[DD-r2SCANH with spin-orbit coupling] tetragonal Ga6CdAs4Se4 (No. 111): DD-r2SCANH minimum direct gap minus fundamental gap = 0.00 eV